Computed values

According to r2SCAN meta-GGA, an O atom (bonded to 4 In at 2.02 to 2.52 Å) in a-InGaZnO (In:Ga:Zn = 4:1:1) (defect-free, quenched sample 6) (remark: such values missed their lab check; a learned potential made the glass; the sign means little, as η is near 1) has a ¹⁷O C_Q of -2.87 MHz and a η$_{Q}$ of 1. According to HSE06 on r2SCAN geometries, an O atom (bonded to 3 Ga; 3.56 Å from the defect) at an O vacancy holding one H (charge -1; as H on metal; the missing O was bonded to 2 Ga and 1 Zn; nearest metals Zn at 1.7 Å, Ga at 1.7 Å, Ga at 2.1 Å, Zn at 3.4 Å and Ga at 3.5 Å) in amorphous GaZnO_x (Ga/Zn = 1/1) (remark: such values missed their lab check; a learned potential made the glass; metals trap two of the electrons) has a ¹⁷O C_Q of 4.74 MHz. At the r2SCAN meta-GGA level, an O atom (neighbours Zn at 1.97 Å (which has 4 O), Zn at 2.01 Å (4 O), Zn at 2.01 Å (4 O), Zn at 2.10 Å (4 O); 2.02 Å from the defect) at an O vacancy (charge +2; the missing O was bonded to 4 Zn; nearest metals Zn at 1.9 Å, Zn at 2.0 Å, Zn at 2.1 Å, Zn at 2.9 Å and Zn at 3.3 Å) in amorphous InZnO_x (In/Zn = 1/5) (remark: such values missed their lab check; a learned potential made the glass) shows a ¹⁷O C_Q of 1.84 MHz and a η$_{Q}$ of 0.84. At the LAK on r2SCAN geometries level, an O atom (bonded to 3 In and 1 Ga; 2.90 Å from the defect) at an O vacancy with one H 3.4 Å away (charge -1; as H on metal; the missing O was bonded to 3 In and 1 Zn; the metals nearest to the vacant site are Ga at 1.6 Å, In at 1.7 Å, In at 2.4 Å, Zn at 3.0 Å and In at 3.6 Å) in amorphous In-Ga-Zn oxide (In:Ga:Zn = 2:1:1) (remark: such values missed their lab check; a learned potential made the glass; metals trap two of the electrons, and in HSE06 such forms are almost never as stable as charge +1) shows a ¹⁷O C_Q of 2.47 MHz.